compound & system & functional & remark & result \\
\hline
wurtzite BeO & Cl–vacancy defect pair (Cl$_\text{O}$–V$_\text{O}$), in the lowest form on its migration path & GGA-PBEsol & a rival form or path lies close; not checked against measurements & lowest principal value of the elastic dipole (positive if it expands the crystal) (charge +1, Fermi level at the valence band top) 9.3 eV; middle principal value of the elastic dipole (positive if it expands the crystal) (charge +1, Fermi level at the valence band top) 10.0 eV; highest principal value of the elastic dipole (positive if it expands the crystal) (charge +1, Fermi level at the valence band top) 15.5 eV \\
α-cristobalite SiO$_{2}$(101) with 4.9 Si-CH$_{3}$ per nm² & etch step (*O)3Si(CH3) + HF(g) + H2O(g) → (*O)3SiF + CH4(g) + H2O(g) (HF replacing CH3, with H2O as the proton's relay), 1.63 nm² cell & r2SCAN+rVV10 & this method missed its lab check on barriers & activation barrier (from the adsorbed state) 1.94 eV; transition-state energy (relative to the separated reactants) 1.02 eV; reverse barrier (from the adsorbed products) 3.14 eV \\
cubic GaP & O–O defect pair (O$_\text{P}$–O$_\text{P}$), charge -2, atom: O with 3 Ga at 1.88 to 2.01 Å, part of the defect & r2SCAN ΔSCF & such values missed their lab check; one k-point can split like atoms by about 0.3 eV & core-level O 1s binding-energy shift (relative to O on P's site at charge +1) -2.08 eV; initial-state part of the O 1s shift (relative to O on P's site at charge +1) -2.21 eV; final-state (screening) part of the O 1s shift (relative to O on P's site at charge +1) 0.13 eV \\
bare AlN(10$\bar{1}$0) surface & N atom (in C2H6N; bonded to 2 C, and to Al of the surface) of reacted Sn(NMe2)4 (split into C4H12N2Sn (on Al and N), C2H6N (on Al and N) and C2H6N (on Al)), coverage 0.59 per nm² & PBEsol ΔSCF on r2SCAN+rVV10 geometries & its lab check passed, but had no case like this; other products may be lower & core-level N 1s binding energy (from the vacuum level of the adsorbate-free surface, calibrated to one measured line) 402.83 eV; core-level N 1s binding-energy shift (relative to the substrate's own line) 1.47 eV \\